Calculated properties

Compound & Symmetry & Functional & Result \\
\hline
Ti3NbIn2C2 & P3m1 & r2SCAN meta-GGA & principal EFG component V$_{zz}$ at the Nb site 3.29 ×10²¹ V/m²; η$_Q$(Nb) 0.00; unsigned quadrupole coupling constant (QCC) of Nb 25.5 MHz; highest Nb NQR frequency 4.25 MHz \\
C4H10O6Zn & C2/c & r2SCAN+rVV10 & principal EFG component V$_{zz}$ at the Zn site 3.79 ×10²¹ V/m²; η$_Q$(Zn) 0.09; unsigned quadrupole coupling constant (QCC) of Zn 11.2 MHz; highest Zn NQR frequency 3.35 MHz \\
Au1 In2 Pd8 & C2/m, no. 12 & r2SCAN meta-GGA & principal EFG component V$_{zz}$ at the In site -4.56 ×10²¹ V/m²; η$_Q$(In) 0.86; unsigned quadrupole coupling constant (QCC) of In 85.2 MHz; highest In NQR frequency 13.3 MHz \\
Mo1 O12 P3 Ti1 Zn1 & R3c, no. 161 & r2SCAN+U & principal EFG component V$_{zz}$ at the P site 2.13 ×10²¹ V/m²; η$_Q$(P) 0.99 \\
Ge1 S2 & P4$_2$/nmc, no. 137 & r2SCAN+rVV10 & principal EFG component V$_{zz}$ at the Ge site 0.59 ×10²¹ V/m²; η$_Q$(Ge) 0.00; unsigned quadrupole coupling constant (QCC) of Ge 2.78 MHz; highest Ge NQR frequency 0.464 MHz; principal EFG component V$_{zz}$ at the S site -20.3 ×10²¹ V/m²; η$_Q$(S) 0.48 \\
Ni1 Zn6 Zr2 & P$\bar{3}$m1, no. 164 & r2SCAN meta-GGA & principal EFG component V$_{zz}$ at the Zr site 4.98 ×10²¹ V/m²; η$_Q$(Zr) 0.00; unsigned quadrupole coupling constant (QCC) of Zr 21.2 MHz; highest Zr NQR frequency 6.35 MHz; principal EFG component V$_{zz}$ at the Ni site -0.13 ×10²¹ V/m²; η$_Q$(Ni) 0.00 \\
Hf3 Sn1 & Pm$\bar{3}$m, no. 221 & r2SCAN meta-GGA & principal EFG component V$_{zz}$ at the Hf site -25.7 ×10²¹ V/m²; η$_Q$(Hf) 0.00; unsigned quadrupole coupling constant (QCC) of Hf 2094 MHz; highest Hf NQR frequency 449 MHz; principal EFG component V$_{zz}$ at the Sn site 0.00 ×10²¹ V/m² \\
α-PbO2-type GeO$_2$ & Pbcn, no. 60 & r2SCAN meta-GGA & principal EFG component V$_{zz}$ at the Ge site 1.94 ×10²¹ V/m²; η$_Q$(Ge) 1; unsigned quadrupole coupling constant (QCC) of Ge 9.21 MHz; highest Ge NQR frequency 1.40 MHz; principal EFG component V$_{zz}$ at the O site -13.1 ×10²¹ V/m²; η$_Q$(O) 0.40 \\